tetragonal Ti$_2$Fe$_2$RhCuAl$_2$ in P$\bar{4}$m2, #115
functional: GGA-PBEsol
volume: 12.7 Å³ per atom

MgGeP2 in I-42d, +1% biaxial strain in the (001) plane
functional: GGA-PBEsol
volume: 22.0 Å³ per atom

L12 Pd$_3$Sn, -3% (001) biaxial strain
functional: PET-OMat-S (machine-learned potential)
energy relative to the unstrained cell: 19.55 meV/atom
mean in-plane stress, positive in tension: -6.846 GPa

Ag2ClI in P3m1
functional: GFN1-xTB (tight binding)
hole mass (harmonic mean over directions): 0.923 m_e
shear modulus (Hill average): 6.98 GPa
Young's modulus (Hill average): 19.75 GPa
elastic constant C11: 50.11 GPa
elastic constant C12: 34.18 GPa

B7NAs6 in I-4m2, on the lattice of B7NP6
functional: r2SCAN+D3(BJ)
calculated band gap: 0.15 eV

tetragonal NiSiP$_2$ in P$\bar{4}$m2, #115, +1% (001) biaxial strain
functional: MS2
density of states within about 0.2 eV of the Fermi level: 0.425 states/eV per atom
mean Fermi velocity: 4.899 10⁵ m/s

hexagonal Zr$_4$MoN$_3$ in P6$_3$/mmc, #194
functional: r2SCAN meta-GGA
density: 7.444 g/cm³
mean distance to the nearest neighbour: 2.361 Å
lattice constant a: 3.236 Å
lattice constant c: 24.74 Å
mean distance from the Zr site to its first shell of neighbours: 2.300 Å

InTe2 in P-3m1
functional: GGA-PBEsol
elastic Debye temperature: 168.8 K